Calculated properties

Calculations on LaAuO2 (space group R-3m, No. 166) with DD-r2SCANH yield a calculated bandgap of 4.4 eV.

With RS-DDH, we obtain for CsPbI3 (space group Cmcm, No. 63) a calculated bandgap of 3.7 eV.

Calculations on Si4C3Ge (space group P-43m, No. 215) ((001) in-plane biaxial strain of +1%) with HSE06 hybrid DFT yield a calculated bandgap of 0.0 eV.

Calculations on Y2VPO8 (space group I-4m2, No. 119) with evGW@r2SCAN yield a calculated bandgap of 6.9 eV.

With r2SCAN meta-GGA, we obtain for AlB2P2As (space group Imm2, No. 44) (under an applied pressure of 2.5 GPa) a calculated bandgap of 0.5 eV.

Calculations on C14 Be2W (space group P63/mmc, No. 194) with PBEsol+SOC yield a calculated bandgap of 0.0 eV.

Calculations on YLiSTe (space group R-3m, No. 166) with PBE0-1/3 yield a calculated bandgap of 4.0 eV.

With r2SCAN+D3(BJ)-ATM+SOC, we obtain for TaMo2Pt (space group P42/mmc, No. 131) a calculated bandgap of 0.0 eV.

Calculations on beta-MoSi2 (space group P6222, No. 180) ((10-10) in-plane biaxial strain of +1.2%) with r2SCAN meta-GGA yield a calculated bandgap of 0.2 eV.

Calculations on NbVIr2O8 (space group Immm, No. 71) with r2SCAN meta-GGA yield a calculated bandgap of 0.0 eV.

With HSE06 hybrid DFT, we obtain for B2 PdIn a calculated bandgap of 0.0 eV. Experiment gives it a band gap of 0 eV (B2, a metal, no gap).

With RS-DDH, we obtain for Na2YScSe4 (space group P2/m, No. 10) a calculated bandgap of 2.7 eV.

Calculations on Sn3TeS2Se3 (space group P3m1, No. 156) with MGGAC yield a calculated bandgap of 0.0 eV.

Calculations on AlPTe3Se (space group P1) with HSE06 hybrid DFT yield a calculated bandgap of 1.0 eV.

With HSEsol, we obtain for In3AlAs2Sb2 (space group P3m1, No. 156) (-1% [0001] uniaxial strain) a calculated bandgap of 0.2 eV.

Calculations on LaAuZn2 (space group R3m) with r2SCAN meta-GGA yield a calculated bandgap of 0.0 eV.